DFT results

Ni₃Si [Pm3̄m, #221], F bound to the Si vacancy, vacancy creation plus F insertion beside 12 Ni, HF dissociating to supply F and give off H₂, removed Si at the pure element's chemical potential
functional: r2SCAN+rVV10 on rescaled r2SCAN geometries
remark: not checked against measurements
solution energy (without zero-point energy): 5.37 eV

phosphosilicate glass with one P to eight Si (modelled as Si32P4O74), one HCl molecule, at one cell's lowest site, centred 3.06 Å from the nearest atom of the undisturbed glass, closest contact H to O 1.86 Å
functional: r2SCAN+rVV10
remark: not checked against measurements; the glass is a bond-switching model; for the intact gas, which may also react with the glass
solution energy (from the free gas, negative if bound): -0.44 eV
zero-point correction to the solution energy: 0.05 eV

Al₂Cu [I4/mcm, #140], In_Cu, chemical-potential range limited by precipitation of the pure elements or by vacancies forming spontaneously, without other compounds as competing phases
functional: r²SCAN
remark: not checked against measurements
solution energy (Cu-rich, In from bulk In): 2.09 eV
solution energy (Al-rich, In from bulk In): 1.61 eV

NiAl [Pm-3m], Ta on Al's site, rich limits set by the pure elements or spontaneous vacancies, ignoring other compounds
functional: RPBE on r2SCAN geometries
remark: not checked against measurements
solution energy (Ni-rich, Ta from bulk Ta): -0.06 eV
solution energy (Al-rich, Ta from bulk Ta): 0.98 eV

an extra Sb atom in amorphous TaN, relaxed from the largest voids, mean over sites
functional: PBEsol on r2SCAN geometries
remark: not checked against measurements; a learned potential made the glass
solution energy (against bulk Sb): 1.48 eV

an extra Mo atom in amorphous La2O3, charge +5, Fermi level at mid-gap, mean over cells' lowest sites
functional: r2SCAN+rVV10 on r2SCAN geometries
remark: not checked against measurements; a learned potential made the glass; the glass settled further in some cells
solution energy (against bulk Mo): -0.39 eV
solution energy (against a free Mo atom): -6.38 eV

ScAl₃ [Pm3̄m, #221], Nb_Al, chemical-potential range limited by precipitation of the pure elements or by vacancies forming spontaneously, without other compounds as competing phases
functional: RPBE on r2SCAN geometries
remark: not checked against measurements
solution energy (Al-rich, Nb from bulk Nb): 0.88 eV
solution energy (Sc-rich, Nb from bulk Nb): 0.30 eV

Si₄₂C₁₀O₆₄ model of amorphous silicon oxycarbide containing 9 at.% carbon and no hydrogen, one NO molecule, guest in the most stable position of one cell, its centre 3.09 Å from the nearest atom of the empty glass, nearest guest–host pair N–O at 2.90 Å
functional: rev-vdW-DF2 on r2SCAN+rVV10 geometries
remark: not checked against measurements; the glass is a bond-switching model; the search can miss sites where the gas takes an electron or reacts
solution energy (from the free gas, negative if bound): -0.36 eV

carbon-doped oxide (SiCOH) with one CH3 for every three Si (amorphous Si₃₀C₁₀O₅₅H₃₀ model), one CO2 molecule, guest in the most stable position of one cell, its centre 2.32 Å from the nearest atom of the empty glass, nearest guest–host pair O–H at 2.48 Å
functional: r2SCAN on r2SCAN+rVV10 geometries
remark: not checked against measurements; the glass is a bond-switching model
solution energy (from the free gas, negative if bound): -0.16 eV

single In impurity atom in a bond-switched amorphous SiO₂ network at ordinary density, +3 charge state, Fermi level at the middle of the gap, averaged over supercells using the most stable site in each
functional: DD-PBE0 on r2SCAN geometries
remark: not checked against measurements; the glass is a bond-switching model
solution energy (against a free In atom): 3.11 eV

amorphous-phase AlN, one He atom, guest in the most stable position of one cell, its centre 2.29 Å from the nearest atom of the empty glass, nearest guest–host pair He–Al at 2.34 Å
functional: PBE0-D3(BJ) on r2SCAN+rVV10 geometries
remark: not checked against measurements; a learned potential made the glass
solution energy (from the free gas, negative if bound): 0.50 eV

Mo₂C [Pbcn, #60], Ni_Mo, chemical-potential range limited by precipitation of the pure elements or by vacancies forming spontaneously, without other compounds as competing phases
functional: PBEsol on r2SCAN geometries
remark: not checked against measurements
solution energy (Mo-rich, Ni from bulk Ni): 1.18 eV
solution energy (C-rich, Ni from bulk Ni): 0.88 eV